At the r²SCAN level, the O interstitial next to P on the Ge site in zinc-blende SiGe [F-43m, No. 216] (chemically ordered alloy, -1 charge state, C2v-symmetric configuration) shows an average O–Si bond length (2 bonds of the defect O, 64-site supercell, single k-point) of 1.724 Å, an average P–Si bond length (2 bonds of the defect P, 64-site supercell, single k-point) of 2.283 Å and a total spin magnetic moment of 0 μ_B.